Zn2SnO4 (P4122) containing 7.7×10²⁰ cm⁻³ substitutional Sb on Zn sites (3.12% site fraction), periodically repeated neutral dopants, site with 4 O neighbors and point symmetry 2, r2SCAN lattice constants of the pristine host, no SOC | r²SCAN (remark: not checked against measurements) | mean energy of the Sb p level in the conduction band (above the valence band edge): 4.78 eV | bottom of the Sb p level in the conduction band (above the valence band edge): 4.54 eV | top of the Sb p level in the conduction band (above the valence band edge): 5.04 eV | filling of the Sb p level in the conduction band: 0.0 % | share on Sb of the Sb p level in the conduction band: 32 %